SnAlNaTe2Se2 in C2; MS1; energy of mixing from NaAlSnSe4 and NaAlSnTe4 in the I-4 structure 0.778 meV/atom